DFT results

crystal	space group	case	method	remark	result
TaW7	I4/mmm	-	DFT (LDA)	-	DOS within ~0.2 eV of E_F 0.388 states/eV per atom
Pb2RuLiO6	R3	-	DFT-r2SCAN	doubtful: two programs disagree under PBEsol	net spin moment 0.1 Bohr magnetons per atom
Co5Ge3	Cmmm	-	DFT (LDA)	doubtful: it includes the strain energy of another functional's geometry	formation energy -0.2 eV/atom
W3Mo3Ni2	P4mm	+1.5% shear strain between [001] and [110]	DFT (LDA)	-	DOS within ~0.2 eV of E_F 0.819 states/eV per atom